We ran r²SCAN+rVV10 on an adsorbed Rh cluster of 3 atoms on alpha-cristobalite SiO2 (101) having 4.9 NH2 sites per nm² (energetically best arrangement flat on the substrate) (remark: may include a change of the surface itself; the surface is metastable, as it has a lower form) and found that its shortest Rh-Rh distance in the cluster is 2.38 angstrom, its nearest-neighbour distance to surface N is 2.17 angstrom, its Bader charge transfer from the cluster to the support (positive when the cluster loses electrons) is -0.15 e, its cluster-projected net spin moment, Hirshfeld scheme is 3.0 Bohr magnetons and its E_adh (vs. isolated cluster at its as-adsorbed geometry, positive if bound) is 2.35 eV.